First-principles data

Ba2SnSbAs (P21/m), holes by HSE06 + SOC -> Seebeck coefficient at 600 K (doping 1e+18 per cm³) -103 μV/K, Seebeck coefficient at 600 K (doping 1e+19 per cm³) 276 μV/K, Seebeck coefficient at 600 K (doping 1e+20 per cm³) 168 μV/K, Seebeck coefficient at 600 K (doping 1e+21 per cm³) 32 μV/K
Ca6HfO8 (Fm-3m, No. 225), holes in the valence band by r2SCAN + SOC -> Seebeck coefficient at 600 K (doping 1e+18 per cm³) 831 μV/K, Seebeck coefficient at 600 K (doping 1e+19 per cm³) 633 μV/K, Seebeck coefficient at 600 K (doping 1e+20 per cm³) 435 μV/K, Seebeck coefficient at 600 K (doping 1e+21 per cm³) 239 μV/K
SmSF (P4/nmm), holes by HSE06 hybrid DFT -> Seebeck coefficient at 600 K (doping 1e+18 per cm³) 651 μV/K, Seebeck coefficient at 600 K (doping 1e+19 per cm³) 453 μV/K, Seebeck coefficient at 600 K (doping 1e+20 per cm³) 258 μV/K, Seebeck coefficient at 600 K (doping 1e+21 per cm³) 93 μV/K
tetragonal calcium dichloride, n-type carriers by r2SCAN + SOC -> Seebeck coefficient at 600 K (doping 1e+18 per cm³) -601 μV/K, Seebeck coefficient at 600 K (doping 1e+19 per cm³) -405 μV/K, Seebeck coefficient at 600 K (doping 1e+20 per cm³) -222 μV/K, Seebeck coefficient at 600 K (doping 1e+21 per cm³) -122 μV/K
SrGaAlSe4 (P4/nbm, No. 125), n-type carriers by r2SCAN + SOC -> Seebeck coefficient at 600 K (doping 1e+18 per cm³) -453 μV/K, Seebeck coefficient at 600 K (doping 1e+19 per cm³) -260 μV/K, Seebeck coefficient at 600 K (doping 1e+20 per cm³) -107 μV/K
Cd2P2O7 (P-1), electrons by HSE06 + SOC -> Seebeck coefficient at 600 K (doping 1e+18 per cm³) -477 μV/K, Seebeck coefficient at 600 K (doping 1e+19 per cm³) -282 μV/K, Seebeck coefficient at 600 K (doping 1e+20 per cm³) -112 μV/K
MgGeO3 (P21/m), holes by HSE06 + SOC -> Seebeck coefficient at 600 K (doping 1e+18 per cm³) 846 μV/K, Seebeck coefficient at 600 K (doping 1e+19 per cm³) 648 μV/K, Seebeck coefficient at 600 K (doping 1e+20 per cm³) 450 μV/K, Seebeck coefficient at 600 K (doping 1e+21 per cm³) 254 μV/K
CdCN3H6I3 (Cc), electrons by HSE06 + SOC -> Seebeck coefficient at 600 K (doping 1e+18 per cm³) -475 μV/K, Seebeck coefficient at 600 K (doping 1e+19 per cm³) -281 μV/K, Seebeck coefficient at 600 K (doping 1e+20 per cm³) -118 μV/K, Seebeck coefficient at 600 K (doping 1e+21 per cm³) -59 μV/K